First-principles data

compound	system	method	remark	result
amorphous HfO2 surface with 6.7 OH groups per nm² following the reaction MoOCl4 → MoOCl3* + Cl*	reaction MoOCl3* + H2 → MoHOCl2* + HCl, 1.19 nm² slab cell, gas phase at 10 Pa	transition-state theory on r2SCAN+rVV10	not checked against measurements; one patch of a glass that a learned potential made; other bonds change too; the precursor's own reaction is doubtful; the reference surface relaxed to a lower form	Arrhenius activation energy of desorption of the gaseous product (250 °C) 0.29 eV; log10 of the prefactor of desorption of the gaseous product in s⁻¹ (250 °C) 15.1; log10 of the rate constant of desorption of the gaseous product in s⁻¹ (250 °C) 12.3
non-crystalline SiO2 with 4.1 surface OH groups per square nanometer	reaction O-H* + Ti(NMe2)4 → O-Ti(NMe2)3* + HNMe2 (Ti(NMe2)4 = tetrakis(dimethylamido)titanium) at a full inhibitor layer of acetic acid (bound by AcOH + OH* → C2H3O2* + H2O; 3.4 per nm²), less one molecule per cell,, 1.45 nm² slab cell, gas phase at 10 Pa	transition-state theory on optB88-vdW//r2SCAN+rVV10	not checked against measurements; one patch of a glass that a learned potential made; the separated products may be too high; the slab has a lower form; with estimated vibrations	Arrhenius activation energy of desorption of the gaseous product (250 °C) 0.67 eV; log10 of the rate constant of desorption of the gaseous product in s⁻¹ (250 °C) 12.2
a-Al2O3 with chemisorbed Mo(NMe2)3 (OH: 7.2 nm⁻², bound through O, formed from Mo(NMe2)4 + O-H* with HNMe2 released)	reaction Mo(NMe2)3* + H2 → MoH(NMe2)2* + HNMe2, 1.11 nm² slab cell, gas phase at 10 Pa	transition-state theory on HSE06-D3(BJ)//r2SCAN+rVV10	not checked against measurements; one patch of a glass that a learned potential made; the path was followed in a higher electronic state; the precursor's own reaction is doubtful; the slab has a lower form	Arrhenius activation energy of desorption of the gaseous product (250 °C) 1.31 eV; log10 of the rate constant of desorption of the gaseous product in s⁻¹ (250 °C) 5.8
a-Si3N4 surface bearing 4.3 NH2 groups and 4.3 NH groups per nm²	reaction NH2* + OctSH → C8H17S* + NH3 (OctSH = 1-octanethiol), 2.33 nm² slab cell, gas phase at 10 Pa	transition-state theory on ωB97M-V//r2SCAN+rVV10	not checked against measurements; its edge-sharing tetrahedra may be unusually reactive; one patch of a glass that a learned potential made; the slab has a lower form	Arrhenius activation energy of desorption of the gaseous product (250 °C) 0.42 eV; log10 of the rate constant of desorption of the gaseous product in s⁻¹ (250 °C) 10.7
TiN (100), bare	reaction [C4H9S]* + MoCp2H2 → H* + [C4H9S]MoH(C5H5)2 (MoCp2H2 = bis(cyclopentadienyl)dihydridomolybdenum) at a full inhibitor layer of butanethiol (bound by BuSH → C4H9S* + ½ H2; 5.6 per nm²), less one molecule per cell,, 1.78 nm² slab cell, gas phase at 10 Pa	transition-state theory on r2SCAN+rVV10	not checked against measurements; other bonds change too; the reference layer relaxed to a lower form; with estimated vibrations	Arrhenius activation energy of desorption of the gaseous product (250 °C) 1.17 eV; log10 of the prefactor of desorption of the gaseous product in s⁻¹ (250 °C) 19.5; log10 of the rate constant of desorption of the gaseous product in s⁻¹ (250 °C) 8.3
Cu(100), with half a layer of Cl in fourfold hollows (c(2×2))	reaction Cl* + H2 → H* + HCl, 1.01 nm² slab cell, gas phase at 10 Pa	transition-state theory on optB88-vdW//r2SCAN+rVV10	not checked against measurements	Arrhenius activation energy of desorption of the gaseous product (250 °C) 0.12 eV; log10 of the rate constant of desorption of the gaseous product in s⁻¹ (250 °C) 11.7
non-crystalline Ta2O5 with 4.7 surface OH groups per square nanometer	reaction [C2H5O]* + MoO2Cl2 → Cl* + [C2H5O]MoO2Cl at a full inhibitor layer of ethanol (bound by EtOH + OH* → C2H5O* + H2O; 4.7 per nm²), less one molecule per cell,, 1.27 nm² slab cell, gas phase at 10 Pa	transition-state theory on ωB97M-V//r2SCAN+rVV10	not checked against measurements; in the adsorbed product the ligand only bridges to the surface; one patch of a glass that a learned potential made; the slab has a lower form; with estimated vibrations	Arrhenius activation energy of desorption of the gaseous product (400 °C) 1.06 eV; log10 of the rate constant of desorption of the gaseous product in s⁻¹ (400 °C) 12.1
hydroxylated m-ZrO2(-111) with 4.5 bridging OH/nm²	reaction O-H* + MoCl5 → O-MoCl4* + HCl, 1.33 nm² slab cell, gas phase at 10 Pa	transition-state theory on optB88-vdW//r2SCAN+rVV10	not checked against measurements; with estimated vibrations	Arrhenius activation energy of desorption of the gaseous product (250 °C) 0.50 eV; log10 of the rate constant of desorption of the gaseous product in s⁻¹ (250 °C) 10.9
non-crystalline TiO2 with 4.1 surface OH groups per square nanometer	reaction C4H10O3P* + H2 → BuPO3H2 + H* at a full inhibitor layer of butylphosphonic acid (bound by BuPO3H2 + OH* → PC4H10O3* + H2O; 3.4 per nm²), 1.46 nm² slab cell, gas phase at 10 Pa	transition-state theory on optB88-vdW//r2SCAN+rVV10	r2SCAN+rVV10 missed its lab check on layers' densities and losses; one patch of a glass that a learned potential made	Arrhenius activation energy of desorption of the gaseous product (250 °C) 1.60 eV; log10 of the rate constant of desorption of the gaseous product in s⁻¹ (250 °C) 5.3